First-principles data

At the TASK level, Hf_Si close to the HfO<sub>2</sub>–Si(001) interface (1.3 Å into the Si from interface 2, the lower (001) face of Si against HfO2, at a site bonded to 4 Si) (remark: one site in one model; shallow levels aren't counted; includes a wider rearrangement of the stack; its depth differs with its charge) shows a stable charge state at the Si VBM of 2 e and a charge state of lowest formation energy at the Si conduction band minimum of 0.00 e.